Computed values

According to vdW-DF-C09, intermetallic FePd2Ni [No. 10] (external pressure of 12 GPa) has a net magnetic moment μ of 1.1 μ_B/atom.